Simulation summary

| formula | space group | method | result | expt. |
|---|---|---|---|---|
| NiNb2O6 | P42/mnm | hybrid DFT (HSE06) | calculated minimum direct energy gap 3.67 eV; density ρ 5.59 g/cc | NiNb2O6 (columbite-type orthorhombic, Pbcn): band gap 2.2 eV |
| Pt12Th(110) surface | I4/mmm | DFT (r2SCAN) | surface formation energy 1.40 J m⁻² | - |
| WPt | R-3m | DFT (r2SCAN) | incompressibility 309 GPa | - |
| Be3Zn2Te5(10-2) surface | C2 | DFT (r2SCAN) | surface formation energy 0.38 J m⁻² | - |
| Pd3Te2 | Cmcm | r2SCAN+rVV10 | net magnetic moment μ 0.00 Bohr magnetons per atom | - |
| CdMg4S5(210) surface | I-4 | r2SCAN+rVV10 | surface formation energy 0.73 J m⁻² | - |
| Zn4Mg2Ca2As2Te3Se2 | R3m | r2SCAN+rVV10 | density ρ 4.97 g/cc; decomposition energy ΔEd (compound minus competing phases) 110 meV atom⁻¹; E_coh 3.21 eV/atom | - |
| K3LaF6 | Ia-3 | r2SCAN+rVV10 | formation energy from the elements -3.54 eV/atom | - |
| Pt4Ni7Te | P4/mmm | DFT (r2SCAN) | shear modulus G 76 GPa; E 201 GPa | - |
| SrB2C2 | I4/mcm | DFT (r2SCAN) | mean atomic volume 11.9 Å3/atom | - |
| CaLa2S4 | I-42d | DFT (r2SCAN) | calculated energy band gap 2.54 eV | CaLa2S4 (Th3P4 type, I-43d): band gap 2.7 eV (powder) |
| Nb2Sc2SrBa3O11 | P4/mmm | DFT (r2SCAN) | formation energy from the elements -3.27 eV/atom | - |